EAM (force field) run on Ta4MoPd (P4/mmm) finished: bulk modulus B_0 = 195 GPa
SevenNet-l3i5 (machine-learned potential) run on LaPdZn2 (R3m) finished: bulk modulus B_0 = 69 GPa
DFT (PBEsol) run on W6IrAl (Pm-3) finished: bulk modulus B_0 = 303 GPa
DFT (PBEsol) run on WGeSi (I4mm) finished: bulk modulus B_0 = 211 GPa